Crystal & System & Theory & Remark & Result \\
\hline
a-InGaZnO$_{4}$ at a low density of 5.24 g/cm³ & Ga atom (bonded to 4 O; 3.44 Å from the defect) at interstitial H (charge -1; as a hydroxyl; nearest metals Zn at 2.6 Å, In at 2.7 Å, Ga at 3.4 Å, Ga at 3.5 Å and Zn at 3.6 Å) & r2SCAN & such values missed their lab check; a learned potential made the glass; metals trap two of the electrons, and in HSE06 such forms are almost never as stable as charge +1; includes a lasting rearrangement of the glass; the sign means little, as η is near 1 & gallium-71 quadrupolar coupling C_Q 17.8 MHz; quadrupolar asymmetry 0.97 \\
Ge (germanium) & complex of a substitutional Sb impurity and a substitutional Si impurity (SbGe–SiGe), at the measured lattice, charge +1, C3v symmetry, local vibrational mode: the 2nd highest of 2, mainly a stretch of Sb-Si & r2SCAN & - & fraction of the mode's kinetic energy localized on the defect's Si atom 0.84; fraction of the mode's kinetic energy on a Sb atom 2.58 Å from the defect's Si atom 0.08; maximum kinetic energy distribution (KED) fraction among the 3 germanium atoms 2.40 Å from the defect's silicon 0.02; kinetic energy fraction of the mode localized on the 2nd largest contributor of the 3 Ge neighbors at 2.40 Å from the defect Si 0.02; mode KE fraction on one Ge at 2.40 Å from defect Si (3rd highest of 3 values) 0.02; vibration angle of the defect's Si atom from a ⟨111⟩ direction 0 degrees \\
gas-phase dissociation ZnEt(iPr) → Zn(iPr) + C2H5 & - & CCSD(T)//ωB97X-D3(BJ) & not checked against measurements & bond strength (BDE, 0 K) 2.85 eV \\
anatase titanium dioxide & complex of an Al-on-Ti substitution and an Y-on-Ti substitution (AlTi–YTi), charge -1, spin 1/2, about Cs symmetry, nucleus: Y with 6 O at 2.12 to 2.34 Å, part of the defect, 2.34 Å from the atom with the most spin & PBEsol on HSE06 geometries & this charge is never the stable one & spin-up minus spin-down electron count in the atom's Voronoi cell -0.001 electrons \\
reconstructed β-Si$_{3}$N$_{4}$(0001) surface, free of adsorbates & one impact of a neutral 25 eV Ar atom, along the surface normal, aimed 0.1 Å off the outermost atom (N), line of flight 0.10 Å from N at the top and 1.47 Å from Si 0.6 Å down from the top, substrate at 0 K, depths positive below the host's highest atom, negative above & r²SCAN molecular dynamics & one trajectory, not a mean & total kinetic energy of the slab atoms after 359.7 fs 2.78 eV; total kinetic energy of the slab atoms after 526.2 fs 3.37 eV \\
aqueous-phase reaction of HF$_{2}$⁻ and NH$_{4}$⁺ with the silicon cluster model SiH$_{2}$(OH)-SiH$_{3}$ that breaks the Si–Si bond & 3 more waters included explicitly, 1 mol dm⁻³ etchant with its components already associated, proceeds associatively & r²SCAN-D4/SMD//B3LYP-D4 & this method missed its lab check; no saddle was found, so a constrained structure stands in for it & Gibbs free energy of the first transition state (Si-F bond formation and 2 H transfers) relative to the separated reactants at 25 °C 70.9 kJ/mol \\
a Ge vacancy near the interface of HfO2 on Ge(001) & 1.8 Å into the Ge from interface 1, the upper (001) face of Ge against HfO2, at a site bonded to 4 Ge & HSE06 & one site in one model & integrated spin density in charge state +1 1 Bohr magnetons; shortest Ge···Ge separation across the vacancy, charge state +1 3.02 Å; highest Hirshfeld atomic spin density, on Ge, q = +1 0.24 Bohr magnetons \\
SiH$_{3}$N(CH$_{3}$)$_{2}$ adsorbed on Ni/Si-terminated NiSi(111) precovered with 1.3 iPr-amd per nm² & 1.54 nm² cell, iPr-amd: N,N'-diisopropylacetamidinate & RPBE//rev-vdW-DF2 & the same calculation in rev-vdW-DF2 missed its lab check on clean surfaces; an adsorbed state may be short-lived & E$_{ads}$ (negative if bound) 1.14 eV \\